amorphous InGaZnO₄, O atom (bonded to 2 In and 1 Ga at 1.93 to 2.19 Å), quenched structure 4, no defects
functional: r²SCAN with semicore states
remark: such values missed their lab check; a learned potential made the glass
¹⁷O quadrupolar coupling constant C_Q: 4.18 MHz